Computed values

r2SCAN meta-GGA gives the bound C–vacancy pair, with the vacancy on the Mo site, in trimolybdenum silicide (space group Pm-3n) (carbon with 1 Si and 5 Mo in its coordination shell) (remark: not checked against measurements) a binding energy of interstitial C to the vacancy (positive if they attract, without zero-point energy) of 2.25 eV and a binding energy of interstitial C to the vacancy (positive if they attract, with zero-point energy) of 2.29 eV.
RPBE on rescaled r2SCAN geometries gives the bound C–vacancy pair, with the vacancy on the B site, in hafnium diboride (space group P6/mmm) (nearest neighbors of C: 3 B) (remark: not checked against measurements) a binding energy of interstitial C to the vacancy (positive if they attract, without zero-point energy) of 5.73 eV and a binding energy of interstitial C to the vacancy (positive if they attract, with zero-point energy from r2SCAN) of 5.78 eV.